Calculated properties

## gas-phase dissociative ionization e⁻ + Nb(NEt2)2 → Nb(NEt2) + NEt2⁺ (rearranged) + 2 e⁻
PBE0-D3(BJ)//ωB97X-D3(BJ) results
remark: not checked against measurements
thermodynamic threshold energy at 0 K: 8.72 eV

## hcp Ru(0001) / ScAl(110) (CsCl type) junction, listed from the bottom up, matched at 10:4 surface cells, strained by up to 0.9%, each crystal's close-packed rows turned from the last one's by 6°
GGA-PBEsol results
remark: the same calculation in r2SCAN missed its lab check; an idealized interface
Ru/ScAl work of adhesion, Ru lower and ScAl upper: 4.32 J/m2

## amorphous HfO2 between TiN(001) electrodes with 5.2 more O per nm², added N atom (bonded to 1 N at 1.38 Å, 2 Ti at 1.99 to 2.04 Å and 1 Hf at 2.28 Å; 1.2 Å outside the electrode's outer plane) at interstitial N (1.2 Å outside the electrode's outer plane) in a stack
r2SCAN ΔSCF results
remark: atoms' shifts narrowly missed their lab check; one small model of the interface; the stack has a lower, rebuilt form; includes a wider rearrangement of the stack
E_B(N 1s) relative to E_F, calibrated to one measured peak: 397.39 eV
N 1s BE shift vs. the mean BE inside the defect-free electrode: 0.11 eV

## N on O's site in amorphous In-Ga-Zn oxide (In:Ga:Zn = 1:2:1), at an O site originally bonded to Ga at 1.88 Å, Ga at 1.93 Å, Ga at 1.98 Å, Fermi level at the conduction band minimum, against ½N2 and ½O2
HISS results
remark: a learned potential made the glass; not checked against measurements, and a related check on crystals missed; one site in one model; includes a lasting rearrangement of the glass
E_f (q = -1): 3.22 eV